Q: What does WC give for Mn-site Zn in Heusler Co2GaMn (1 in 8)?
A: The density of states within about 0.4 eV of the Fermi level is 0.796 states/eV per atom, the spin polarisation near the Fermi level is 38.25 % and the largest spin moment on one atom is 2.707 μB.

Q: What does MACE-MPA-0+D3(BJ) (machine-learned potential) give for Sb-site Pb in stibioclaudetite (AsO3Sb) (space group No. 14) (1 in 8)?
A: The substitution energy is 0.63 eV.

Task: estimate the HSE result for a (11-20)-cut slab of Bi2HgSn (about 9 Å thick ({110} on the underlying cubic axes), with Cd for the outermost Hg) (remark: doubtful).
Answer: density of states within about 0.2 eV of the Fermi level 0.483 states/eV per atom

Task: estimate the r²SCAN result for BaCaCuO3 (space group No. 12).
Answer: formation energy -2.26 eV per atom

Q: What does r2SCAN+rVV10 give for Ge-site Zn in rutile GeO2 (1 in 16) (remark: doubtful: the moment doesn't fit the electron count, so bands are partly filled on this k-mesh)?
A: The net spin moment of the cell is 1.139 μB and the largest spin moment on one atom is 0.202 μB.

Task: estimate the EV93 result for a neutral C vacancy defect (next to 1 Mo and 3 Ti) in C4Mo2SiTi (space group No. 156) (32-atom cell) (remark: doubtful: the cell, or its vacuum, may be too small for this result).
Answer: density of states within about 0.4 eV of the Fermi level 0.289 states/eV per atom

Task: estimate the rVV10 result for In substituting for Sn (site 2 of 2) in Hf3Sn2S5Se5 (space group P3m1) (1 in 6) (remark: doubtful).
Answer: calculated widest gap near the Fermi level 0.232 eV

Task: estimate the HSE result for a (010)-cut slab of Ba3Cu2O5 (about 8 Å thick (on the ordered crystal's own axes), with Ca for the outermost Ba).
Answer: magnetic moment 0.10 μB per atom

Q: What does MS-B86bl give for neutral interstitial H in Mg6Y2Zr (space group No. 191) (27-atom cell, from the pure elements) (remark: doubtful: it includes the strain energy of another functional's geometry)?
A: The formation energy is -0.49 eV.

Task: estimate the GGA-PBEsol result for Na2ZnSnS4 (space group I-42m).
Answer: bulk modulus 40 GPa

Q: What does WC give for a (110) slab of AuInSb (space group No. 216) (7.1 Å film) (remark: doubtful)?
A: The density of states within about 0.2 eV of the Fermi level is 0.444 states/eV per atom.

Q: What does MS-PBEl give for vanadium-site W (next to 3 Ge and 7 Si) in ordered VMoGe1.5Si2.5 (space group No. 38) (1 in 6)?
A: The density of states within about 0.4 eV of the Fermi level is 0.328 states/eV per atom.

Q: What does SCAN give for Y substituting for Pd in pyrite-type PdN2 (space group Pa-3) (1 in 8) (remark: doubtful: it includes the strain energy of another functional's geometry)?
A: The substitution energy is -3.62 eV.

Task: estimate the DFT-LDA result for Bi-site Te in Au3Bi2KRb2 (space group No. 166) (1 in 8) (remark: doubtful).
Answer: net spin moment of the cell 0.000 μB and largest spin moment on one atom 0.000 μB

Task: estimate the r²SCAN result for neutral Co on the Se site in C2Co3O10Se2 (space group No. 12) (34-atom cell) (remark: doubtful: the moment doesn't fit the electron count, so bands are partly filled on this k-mesh).
Answer: net spin moment of the cell 21.5 μB and largest spin moment on one atom 2.717 μB

Q: What does OFR2 give for Mo-site Te in cubic perovskite BaMoO3 (12.5% Te) (remark: doubtful: the cell's symmetry or starting geometry may have kept it from a lower structure)?
A: The density of states within about 0.4 eV of the Fermi level is 0.372 states/eV per atom.